| Crystal | System | Theory | Remark | Distance from the sheet's mid-plane [Å] |
|---|---|---|---|---|
| one Cr atom on unsupported monolayer h-BN with a four-atom pore (one N and its three neighbours missing) | at its adsorption site | r²SCAN+rVV10 | this method missed its lab check | 0.01 |